Formula & Symmetry & Functional & Result \\
\hline
MgNi3P2 & Pmmn & DFT (r2SCAN) & ρ 5.81 g/cm^3; energy above the lowest-energy combination of other phases 6 meV/atom; cohesive energy (E$_{coh}$) 4.34 eV atom⁻¹; Fermi-level density of states 0.61 per eV per atom \\
GeB$_2$Se$_5$ & #2 & r2SCAN+rVV10 & cell volume per atom 23.0 Å³ per atom \\